Task: estimate the PBEsol result for rhombohedral MgCdZn₂O₄ (No. 160).
Answer: θD from the mean sound velocity 344.2 K

Q: What does PBEsol give for rhombohedral BiInSe₂ (No. 160) (remark: without LO-TO splitting)?
A: The top zone-centre optical mode is 141 cm-1.

Task: estimate the PBEsol result for Ba2YLuO5 (P1).
Answer: mean electronic dielectric constant ε∞ 4.116 and zero-frequency electronic refractive index (directional average) 2.029

Task: estimate the AFQMC result for NaInO2 (R-3m).
Answer: atomisation energy per atom 4.227 eV atom⁻¹

Q: What does r2SCAN+rVV10 give for monoclinic MoTlOCl₄ (No. 5)?
A: The magnetic moment is 0.1 μ_B/atom.

Task: estimate the MS2 result for MoSi2-type Ti₂Pd (No. 139) (remark: doubtful: it includes the strain energy of another functional's geometry).
Answer: E_form -0.5 eV atom⁻¹

Q: What does rev-vdW-DF2 give for tetragonal Ba₂SeTe (No. 123)?
A: The E_form is -2.0 eV atom⁻¹.

Q: What does HSE06 give for orthorhombic zirconium germanate (No. 65) (+0.75% equibiaxial strain in (001))?
A: The theoretical lowest direct bandgap is 3.102 eV, the strain energy is 1.380 meV atom⁻¹ and the direction-averaged in-plane stress σip (positive for tension) is 2.858 GPa.